[hybrid DFT (HSE06)] K3CrH6 [Fm-3m], (110) surface, 5.9 Å film: surface energy = 0.31 J/m^2
[vdW-DF-C09] monoclinic TiPt2Zn2 [C2/m, No. 12], (100) face, film 9.2 angstroms in thickness: WF = 3.80 eV
[hybrid DFT (HSE06)] orthorhombic ScNi4Ga [Cmmm, No. 65], neutral scandium vacancy defect, simulation box of 36 atoms: density of electronic states g(E) within roughly 0.4 eV on either side of the Fermi level = 0.430 states/eV per atom
[DFT (r2SCAN)] cubic K4H3F [Pm-3m, No. 221], neutral fluorine vacancy defect, simulation box of 32 atoms: average outward displacement of the defect's nearest neighbors = 0.147 Å, largest displacement magnitude among host-lattice atoms = 0.147 Å
[DFT (PBEsol)] CaCo6As4 [P-6m2], Pd substituting for Co (11-fold site), 1 in 18: density of electronic states g(E) within roughly 0.4 eV on either side of the Fermi level = 0.687 states/eV per atom
[DFT (PBEsol)] monoclinic Pd7Cu5 [C2/m, No. 12] (remark: without LO-TO splitting): highest optical phonon frequency at Γ = 237 1/cm
[DFT (r2SCAN)] orthorhombic InSe (indium(II) selenide) [Pmmn, No. 59]: a-axis length = 4.113 Å, b lattice parameter = 14.78 Å, cell length c = 5.538 Å
[DFT (r2SCAN)] hexagonal BaPdP [P63/mmc, No. 194], (11-20) face, film 10.4 angstroms in thickness: surface energy = 0.88 J/m^2